Computed values

MoWN2 in P-6m2 (P-6m2 order with 6% unlike pairs) was studied in r²SCAN, where its formation energy equals -0.4 eV atom⁻¹.

NiSi in Cmmm, orthorhombic was studied in SevenNet-l3i5 (machine-learned potential) (remark: doubtful: it relaxed to a cell whose proportions differ from the given one's by over 8%), where its formation energy equals -0.3 eV atom⁻¹. When NiSi (Pnma) is measured, the formation enthalpy is -20.5 kcal/mol, or -0.444 eV/atom (298 K, listed as formation energy).